First-principles data

Calculations on electron transport in Li2C2O4 (space group P21/c, No. 14) with r2SCAN + spin-orbit coupling yield a thermopower at 900 K for a doping level of 1e+18 cm⁻³ of -812 uV/K, a thermopower at 900 K for a doping level of 1e+19 cm⁻³ of -613 uV/K, a thermopower at 900 K for a doping level of 1e+20 cm⁻³ of -415 uV/K and a thermopower at 900 K for a doping level of 1e+21 cm⁻³ of -218 uV/K.

Calculations on Zn2MoO4(SeO3) (space group P21) with DFT (r2SCAN) yield an rms vibrational amplitude of zinc along a single axis at T = 0 K of 0.046 Å, an rms vibrational amplitude of molybdenum along a single axis at T = 0 K of 0.039 Å, an rms vibrational amplitude of selenium along a single axis at T = 0 K of 0.040 Å and an rms vibrational amplitude of oxygen along a single axis at T = 0 K of 0.066 Å.

With DFT (r2SCAN), we obtain for CdSiAsP (space group I212121, No. 24) a percentage change in lattice constant a for a volume change of 1% of 0.32, an axial strain ε_b (%) at a volume strain of 1% of 0.30 and a percent c-axis strain at 1% volumetric strain of 0.38.

Calculations on K3NaMo2O8 (space group C2/c) with DFT (r2SCAN) (remark: without LO-TO splitting) yield a highest Γ-point phonon frequency of 937 cm^-1.